Computed values

We ran rev-vdW-DF2 on CH3NH2* → CH3* + NH2* on Si-terminated IrSi(011) (lattice parameters b < a < c) (remark: not checked against measurements) and found that its energy of reaction with all species adsorbed separately is -0.64 eV. When H3O⁺-assisted cleavage of the Si–N bond by HF in water for the Si(CH3)(NH2)2-NHSiH3 cluster model of SiCN (reactants plus 3 explicit H2O, preformed etchant complex conc. 1 M, associative mechanism) is calculated with ωB97M-V/SMD//B3LYP-D4 (remark: this method missed its lab check; probably overstates the barrier, as another protonated group would leave first; another path, with a much lower barrier, may be taken instead; ωB97M-V's Si-N barriers are far below those from measured etch rates), the gas-phase electronic contribution to ΔG‡ at 25 °C is 58.3 kJ/mol, the implicit solvation contribution to the free energy barrier at 25 °C is -10.7 kJ/mol, the ΔZPE‡ at 25 °C is -1.4 kJ/mol, the thermal enthalpy correction to ΔG‡ (excluding ZPE) at 25 °C is -5.3 kJ/mol and the -TΔS term in the Gibbs free energy barrier at 25 °C is 11.1 kJ/mol. We ran r²SCAN+rVV10//rev-vdW-DF2 on the elementary step CCHCHC* → CHCHC* + C* on Al-terminated θ-phase CuAl2(001) (remark: not checked against measurements) and found that its energy of reaction with all species adsorbed separately is 0.35 eV. We ran r²SCAN+rVV10//rev-vdW-DF2 on the reaction Ru(cyclo[C(CH2CH2)CHCHCHCH])(EtCp)* → Ru(EtCp)* + cyclo[C(CH2CH2)CHCHCHCH]* on Ru(10-11) (remark: the same calculation in rev-vdW-DF2 missed its lab check) and found that its energy barrier for the surface reaction from the adsorbed initial state is 0.24 eV.